{"compound": "CsTlCd2Br6", "space_group": "P1", "system": "no spin", "method": "DFT-r2SCAN", "shear elastic modulus [GPa]": 5, "E [GPa]": 14}
{"compound": "NdTc2Si2", "space_group": "I4/mmm", "system": "no spin", "method": "DFT-r2SCAN", "cell volume per atom [Å^3/atom]": 17.8}
{"compound": "NaBH4", "space_group": "F-43m", "method": "DFT-r2SCAN", "ΔH_f [eV atom⁻¹]": -0.36, "lab value": "NaBH4 (Fm-3m): formation enthalpy -183 kJ/mol (298 K)"}
{"compound": "UTi2Ta2N5 (uranium titanium tantalum nitride)", "space_group": "R-3m", "method": "DFT-r2SCAN", "net magnetization [μB per atom]": 0.00}
{"compound": "Zn4MnN4F", "space_group": "I-4", "method": "r2SCAN+rVV10", "theoretical density [g/cm3]": 5.61, "E_hull (compound itself excluded from the hull) [meV/atom]": -5, "cohesive energy [eV atom⁻¹]": 3.60}
{"compound": "CuGeTeO6", "space_group": "C2", "method": "DFT-r2SCAN", "ΔH_f [eV atom⁻¹]": -1.18}
{"compound": "LiNi2Ga4 intermetallic", "space_group": "P4/mmm", "method": "DFT-r2SCAN", "ΔH_f [eV atom⁻¹]": -0.37}
{"compound": "LaMo4P12 (lanthanum molybdenum phosphide)", "space_group": "Im-3", "method": "DFT-PBE", "theoretical density [g/cm3]": 5.03, "E_hull (compound itself excluded from the hull) [meV/atom]": 332, "cohesive energy [eV atom⁻¹]": 4.45, "total density of states (TDOS) at E_F [per eV per atom]": 0.74}